compound  case  theory  remark  F 1s core ionization energy (relative to the vacuum level of the surface with no adsorbate, calibrated using one experimental peak) [eV]
monoclinic HfO<sub>2</sub> (-111) surface after fluorination (18.3 × 10¹⁴ F atoms/cm²)  surface F atom (bonded to Hf; 0.5 Å below the adsorbate-free surface's top heavy atom) beside intact adsorbed SiH3(NiPr2), adsorbed at a surface density of 0.76 × 10¹⁴ per cm²  HSE06 ΔSCF on r²SCAN+rVV10 geometries  its lab check passed, but had no case like this; the surface is metastable, as it has a lower form; a bond of the surface opens  691.14